{"compound": "Pd1 Sr2 Zn2", "space_group": "Amm2", "method": "r²SCAN", "ħω_p (intraband, unscreened) [eV]": 4.41, "lowest bare plasma energy over all polarisations [eV]": 4.15, "lowest plasmon excitation energy [eV]": 7.75, "negative of the ratio of the real to the imaginary part of the permittivity at 633 nm": 1.0, "fraction of incident sunlight absorbed by an opaque specimen [%]": 34, "luminous transmittance of a 10 nm thick film [%]": 45}